compound & system & method & ¹⁴N isotropic hyperfine coupling constant [MHz] & ¹⁴N anisotropic hyperfine constant b (A∥ = a + 2b) [MHz] & quadrupolar coupling constant C$_Q$ for nitrogen-14 [MHz] & integrated spin magnetization in the atom's Voronoi volume [electrons] \\
\hline
wurtzite AlN & Mn replacing Al, charge +2, spin 1, about C3v symmetry, nucleus: N with 1 Mn at 1.81 Å and 3 Al at 1.97 to 1.98 Å, 1.81 Å from the atom with the most spin & DD-PBE0 on HSE06 geometries & -3.04 & -2.57 & 2.05 & -0.043 \\